First-principles data

Calculations on a sheet of CrAlSe3 [P21/m] (1 layer) with HISS yield an ionization energy of 6.49 eV. With DFT-PBEsol, we obtain for the Al1 C1 O1 Y1 (11-20) surface [R-3m, No. 166] (3.4 Å thick film) an ionization energy of 3.45 eV. With r2SCAN+rVV10, we obtain for the (010) surface of LiC2HO2 [P-1] (14.1 Å film) an ionization energy of 6.61 eV. With r2SCAN+D3(BJ), we obtain for a two-dimensional (2D) nanosheet of Br2 Hf1 S2 [C2/m, No. 12] (layer count 2) an ionization energy of 6.29 eV. Calculations on the Ag1 Rb1 S3 (001) surface [C2/c, No. 15] (3.5 Å thick film) with HISS yield an ionization energy of 5.69 eV. Calculations on a two-dimensional (2D) nanosheet of 1T-HfS2 (layer count 3) with rev-vdW-DF2 yield an ionization energy of 6.49 eV. Calculations on a two-dimensional (2D) nanosheet of Cl2 F2 La2 Se1 [R-3m, No. 166] (layer count 2) with rVV10 yield an ionization energy of 6.78 eV. Calculations on the Ag3 As1 S4 (100) surface [I-42m, No. 121] (11.3 Å thick film) with optPBE-vdW yield an ionization energy of 6.13 eV.